DFT results

compound & space group & theory & density of states within about 0.2 eV of the Fermi level [states/eV per atom] \\
\hline
BaAuIn₂Ge & No. 107 & rev-vdW-DF2 & 0.345 \\